Computed values

La₂Ag₃Zn₄In (space group P4̄m2, no. 115)
functional: HSE06 hybrid DFT
density of states within about 0.4 eV of the Fermi level: 0.581 states/eV per atom

Ba2Mg3AlGe4 (space group P-4m2)
functional: MN15-L
density of states within about 0.4 eV of the Fermi level: 0.182 states/eV per atom

CoNi₂Cu₃Al₆ (space group Cmmm, no. 65), Au_Ni, site fraction 1/4
functional: HSE12s
density of states within about 0.4 eV of the Fermi level: 0.160 states/eV per atom
spin polarisation near the Fermi level: -16.04 %

WPt (space group Amm2, no. 38), Pd_Pt (next to 4 Pt and 8 W), site fraction 1/18
functional: BEEF-vdW
density of states within about 0.4 eV of the Fermi level: 0.616 states/eV per atom

Zr3PtNi2Zn3 (space group P31m)
functional: DFT (PBEsol)
density of states within about 0.4 eV of the Fermi level: 0.713 states/eV per atom

NpS (space group Pm3̄m, no. 221), Vac_Np[0], cell size N_atoms = 32
functional: r2SCAN meta-GGA
density of states within about 0.4 eV of the Fermi level: 0.914 states/eV per atom
spin polarisation near the Fermi level: 80.27 %
net spin moment of the cell: 70.65 μB
largest spin moment on one atom: 4.386 μB

CaCu₃S₃ (space group R3̄, no. 148), Pb_Ca, site fraction 1/4
functional: r2SCAN meta-GGA
density of states within about 0.4 eV of the Fermi level: 0.601 states/eV per atom

Y₄Ge₂N (space group I4/mmm, no. 139)
functional: r2SCAN+SOC
density of states within about 0.4 eV of the Fermi level: 0.598 states/eV per atom